First-principles data

At the HSE06 level, KZnSO4F (C2/c) shows a density of 3.401 g/cm³, a mean distance to the nearest neighbour of 1.714 Å, a lattice constant a of 7.045 Å, a lattice constant b of 9.162 Å, a lattice constant c of 7.203 Å and a β of the conventional cell of 112.7 °.
At the PBEsol+DMFT level, SrHfNb2O8 (P-3m1) (on the lattice of SrHfV2O8) shows a largest lasting moment of a d shell in the paramagnet of 0.000 μB and a largest instantaneous moment of a d shell of 1.404 μB.
According to r2SCAN, TiTaV2Ge2 (P4mm) has a resistivity from phonons at 300 K (in the basal plane) of 19.51 μΩ cm, a resistivity from phonons at 300 K (along c) of 48.22 μΩ cm, an electron-phonon coupling constant λ of 0.295 and an electrons' mean free path at 300 K of 7.926 nm.
At the r²SCAN0+SOC level, RbK3Zn2Se4 (Cm) shows an energy of mixing from K2ZnSe2 and Rb2ZnSe2 in the Ibam structure of 3.033 meV/atom.